Simulation summary

Q: What does LDA give for NaMgP [P63mc] (+0.75% (0001) biaxial strain)?
A: The lowest optical phonon at the zone centre (negative if imaginary) is 63.91 cm⁻¹.

Task: estimate the GFN1-xTB (tight binding) result for ordered Si0.5Ge0.5 [Pmm2] (ε_biax = +2.4% in the (001) plane, all other strains zero).
Answer: lowest optical phonon at the zone centre (negative if imaginary) 80.79 cm⁻¹

Q: What does rigid-ion Morse (force field) give for Ba2SnTiO6 [Fm-3m] (+1% biaxial strain in the (001) plane)?
A: The lowest optical phonon at the zone centre (negative if imaginary) is 122.4 cm⁻¹.

Task: estimate the PET-OMat-S (machine-learned potential) result for Zn2SnS3 [P-3m1].
Answer: lowest optical phonon at the zone centre (negative if imaginary) -88.75 cm⁻¹

Task: estimate the LDA result for 1T-niobium(IV) selenide [P-3m1].
Answer: lowest optical phonon at the zone centre (negative if imaginary) 152.0 cm⁻¹

Task: estimate the MACE-MPA-0 (machine-learned potential) result for Sr2SnRuO6 [C2/m].
Answer: lowest optical phonon at the zone centre (negative if imaginary) 79.09 cm⁻¹

Task: estimate the MACE-MPA-0 (machine-learned potential) result for MgCd4O5 [R-3m].
Answer: lowest optical phonon at the zone centre (negative if imaginary) 56.15 cm⁻¹

Q: What does PET-MAD-S 1.6+D3(BJ) (machine-learned potential) give for ordered CdTe0.25S0.75 [P-43m] (+2.4% strain along the [111] axis, no transverse cell relaxation)?
A: The lowest optical phonon at the zone centre (negative if imaginary) is 45.17 cm⁻¹.

Task: estimate the PBEsol result for wurtzite AlAs [P63mc].
Answer: lowest optical phonon at the zone centre (negative if imaginary) 66.90 cm⁻¹

Q: What does SevenNet-l3i5 (machine-learned potential) give for MnFePtNi [Pmmm]?
A: The lowest optical phonon at the zone centre (negative if imaginary) is 69.67 cm⁻¹.

Task: estimate the PET-OMAD-S (machine-learned potential) result for AlC [P63/mmc].
Answer: lowest optical phonon at the zone centre (negative if imaginary) 132.9 cm⁻¹

Task: estimate the MACE-MPA-0 (machine-learned potential) result for TaVN2 [Imm2].
Answer: lowest optical phonon at the zone centre (negative if imaginary) 174.7 cm⁻¹

Q: What does PBE give for MgHgF4 [Cmmm]?
A: The lowest optical phonon at the zone centre (negative if imaginary) is 46.53 cm⁻¹.

Task: estimate the PBEsol result for delafossite ScAgO2.
Answer: lowest optical phonon at the zone centre (negative if imaginary) 95.87 cm⁻¹, mean electronic relative permittivity 6.084, long-wavelength refractive index (mean over directions) 2.466 and birefringence (extraordinary less ordinary index) -0.129

Q: What does PBEsol give for TiMoN2 [P63/mmc] (at 4 GPa)?
A: The lowest optical phonon at the zone centre (negative if imaginary) is 136.0 cm⁻¹.

Task: estimate the PBEsol result for ordered SnS0.5Se0.5 [R-3m] (same cell size and shape as Pb2SSe).
Answer: lowest optical phonon at the zone centre (negative if imaginary) -67.55 cm⁻¹

Task: estimate the PET-OMat-S (machine-learned potential) result for K2NiO2 [I4/mmm] (-1% (001) biaxial strain).
Answer: lowest optical phonon at the zone centre (negative if imaginary) 92.93 cm⁻¹

Task: estimate the GFN1-xTB (tight binding) result for TiS2 (titanium disulphide) [P-3m1] (-1.2% uniaxial deformation along [1-100]) (remark: doubtful: it relaxed to a cell whose proportions differ from the given one's by over 8%).
Answer: lowest optical phonon at the zone centre (negative if imaginary) 231.4 cm⁻¹

Task: estimate the PBE result for Sn3Se2Te [I4/mmm].
Answer: lowest optical phonon at the zone centre (negative if imaginary) -48.93 cm⁻¹

Task: estimate the PET-OMAD-S (machine-learned potential) result for ordered YGa1.5Al0.5N3 [Cm].
Answer: lowest optical phonon at the zone centre (negative if imaginary) 65.67 cm⁻¹

Q: What does PBE+D3 give for wurtzite GaN [P63mc] (+3% biaxial strain in the (11-20) plane, other dimensions held)?
A: The lowest optical phonon at the zone centre (negative if imaginary) is 130.2 cm⁻¹.

Task: estimate the MACE-MPA-0 (machine-learned potential) result for AuSbTe2 [R-3m].
Answer: lowest optical phonon at the zone centre (negative if imaginary) 51.14 cm⁻¹

Q: What does LDA give for ordered In0.5Al0.5Sb [P-4m2]?
A: The lowest optical phonon at the zone centre (negative if imaginary) is 48.96 cm⁻¹.

Q: What does LDA give for KMgHBr2 [Pmmm]?
A: The lowest optical phonon at the zone centre (negative if imaginary) is 72.74 cm⁻¹.